Simulation summary

Formula  Symmetry  System  Functional  Result
CaAuZn3  I4mm  (100) facet, 8.1-Å-thick slab  WC  calculated band gap 0.00 eV
ordered Ta2.75Nb0.25Se12I  P2  -  r²SCAN  average electron effective mass 0.59 m0
AlSnS2  I4/mcm  (100) facet, 15.6-Å-thick slab  LDA  average DOS within approximately ±0.2 eV of the Fermi level 0.244 states/eV per atom
HfPd4Al3  R-3m  Zr-for-Hf substitution, site fraction 1/4  r²SCAN  substitution energy 0.04 eV
PtBiS  P213  (001) facet, 9.4-Å-thick slab  HSEsol+SOC  average DOS within approximately ±0.2 eV of the Fermi level 0.235 states/eV per atom
CrSbS3  Pnma  Br substituting for S (next to 2 Cr and 1 Sb), 1 in 24  PET-OMat-S (machine-learned potential)  substitution energy -0.07 eV
ScSnO2  R-3m  -  MS1  average DOS within approximately ±0.2 eV of the Fermi level 0.102 states/eV per atom
Y2AuP2O  C2/m  -  r²SCAN  unit cell dimension a 14.85 Å; b-axis lattice constant 4.118 Å; cell length c 9.528 Å